DFT results

r2SCAN+rVV10 run on bare Ru(0001) slab, reaction [C6H17N2Si]* + Hf(MeCp)2Me(OMe) → Me* + [C6H17N2Si]Hf(MeCp)2(OMe)* (Hf(MeCp)2Me(OMe) = methoxo(methyl)bis(methylcyclopentadienyl)hafnium) at a full inhibitor layer of bis(dimethylamino)dimethylsilane (bound by SiMe2(NMe2)2 → SiC6H17N2* + ½ H2; 1.9 per nm²), surface cell area 1.57 nm² (remark: an unconfirmed saddle) finished: atoms-in-molecules (AIM) charge of the reacting Ru atom at the transition state = 0.06 e, atoms-in-molecules (AIM) charge of the reacting N atom at the transition state = -1.43 e, atoms-in-molecules (AIM) charge of the reacting Hf atom at the transition state = 2.30 e, atoms-in-molecules (AIM) charge of the reacting C atom at the transition state = -0.46 e
r2SCAN+rVV10 run on bare W(110), reaction RuCp2 → Ru(C5H5)* + C5H5* (RuCp2 = bis(cyclopentadienyl)ruthenium), 1.13 nm² cell (remark: crowded by its periodic images) finished: atoms-in-molecules (AIM) charge of the reacting Ru atom at the transition state = -0.17 e
r2SCAN+rVV10 run on bare Cu(111), reaction RuO4 → RuO3* + O* at a full inhibitor layer of acetylacetone (enol) (bound by Hacac → C5H7O2* + ½ H2; 2.7 per nm²), less one molecule per cell,, 1.48 nm² cell finished: atoms-in-molecules (AIM) charge of the reacting Ru atom at the transition state = 1.45 e, atoms-in-molecules (AIM) charge of the reacting O atom at the transition state = -1.04 e
r2SCAN+rVV10 run on amorphous-like RuO2 layer on Ru(0001) with 3.8 surface OH per nm² (modelling Ru's native oxide), reaction Hacac → acac* + H* (by O-H scission; Hacac = acetylacetone (enol)), surface cell area 1.57 nm² (remark: one patch of a glass that a learned potential made) finished: atoms-in-molecules (AIM) charge of the reacting Ru atom at the transition state = 1.34 e, atoms-in-molecules (AIM) charge of the reacting H atom at the transition state = 0.65 e